DFT results

diffusion of the Si self-interstitial along the (114)[1-10] symmetric tilt grain boundary in C11b WSi2 by DFT-r2SCAN (remark: not checked against measurements) => energy change on moving the defect from bulk WSi2 to the boundary (negative if energetically favourable) -4.26 eV